Simulation summary

MACE-MPA-0 (machine-learned potential) gives Cu3PtSr2 (No. 166) a heat of formation of -0.25 eV per atom.

r²SCAN predicts that Al3Zn2Y (No. 191) has a heat of formation of -0.29 eV per atom.

r²SCAN gives ZrTiAg (P4/mmm) a heat of formation of -0.05 eV per atom.

PET-MAD-S 1.6+D3(BJ) (machine-learned potential) gives ordered In0.75Ga0.25Sb (No. 38) a heat of formation of -0.19 eV per atom.

optB86b-vdW gives HfPdCu (P4/nmm) a heat of formation of -0.53 eV per atom.

PBEsol+D3(BJ) gives In5AgLa (No. 123) a heat of formation of -0.31 eV per atom.

RPA@PBEsol gives In2Au2Co (No. 156) (remark: doubtful: it includes the strain energy of another functional's geometry) a heat of formation of -0.01 eV per atom.

SevenNet-l3i5 (machine-learned potential) predicts that Mg3Zn2S5 (I-4m2) has a heat of formation of -1.17 eV per atom.

AM05 predicts that Mo2Co3Cu (P-6m2) (remark: doubtful: it includes the strain energy of another functional's geometry) has a heat of formation of 0.23 eV per atom.

MACE-MPA-0 (machine-learned potential) predicts that VTiGe2Si2 (No. 5) has a heat of formation of -0.37 eV per atom.

GGA-PBEsol gives ZnCd2MgS3O (No. 6) a heat of formation of -1.00 eV per atom.

SCAN gives LaY2TiO (P4/mmm) a heat of formation of -1.15 eV per atom.

PET-OMAD-S (machine-learned potential) gives InKCs2Cl4 (No. 10) a heat of formation of -1.68 eV per atom.

GGA-PBEsol gives CuBiO2 (No. 194) a heat of formation of -0.87 eV per atom.

SCAN gives NiSrF6 (No. 166) a heat of formation of -2.78 eV per atom.

r2SCAN+SOC gives ordered In0.8Ga0.2As (No. 44) (remark: doubtful: it includes the strain energy of another functional's geometry) a heat of formation of -0.40 eV per atom.

r²SCAN predicts that In5CuY (No. 123) has a heat of formation of -0.30 eV per atom.

PBEsol+D3(BJ) predicts that In4BaGe2Si (No. 123) (remark: doubtful: it includes the strain energy of another functional's geometry) has a heat of formation of -0.12 eV per atom.

MACE-MPA-0 (machine-learned potential) gives RuW2 (No. 65) a heat of formation of 0.18 eV per atom.

GGA-PBEsol gives Mg5CaAs4 (No. 164) a heat of formation of -0.77 eV per atom.

LDA gives PtPdNa4H4 (No. 65) (remark: doubtful: it includes the strain energy of another functional's geometry) a heat of formation of -0.34 eV per atom.

r2SCAN+rVV10 gives Mg2SrBa2As4 (No. 12) a heat of formation of -1.22 eV per atom.

HSE gives Pt2Mn (No. 71) (remark: not the ground state) a heat of formation of -0.53 eV per atom.

WC gives SnInAgTi (No. 47) (remark: doubtful: it includes the strain energy of another functional's geometry) a heat of formation of -0.14 eV per atom.

r²SCAN gives GaRh7 (No. 225) a heat of formation of -0.18 eV per atom.

r2SCAN+SOC predicts that ZrVW2N2 (Amm2) has a heat of formation of -0.56 eV per atom.

PET-OMat-S (machine-learned potential) predicts that SrCuBiTe3 (P21/m) has a heat of formation of -0.65 eV per atom.

GGA-PBEsol predicts that Pd4Y3LaO10 (No. 6) has a heat of formation of -2.25 eV per atom.

GGA-PBEsol predicts that Ca3Li2Zn2P4 (P-3m1) has a heat of formation of -0.88 eV per atom.

BEEF-vdW gives ordered InAs0.75P0.25 (No. 8) a heat of formation of -0.21 eV per atom.

r2SCAN+D3(BJ)-ATM gives GaRbBrCl2 (No. 1) (remark: doubtful: it includes the strain energy of another functional's geometry) a heat of formation of -1.70 eV per atom.

GGA-PBEsol predicts that AuPtBa2 (No. 38) has a heat of formation of -0.69 eV per atom.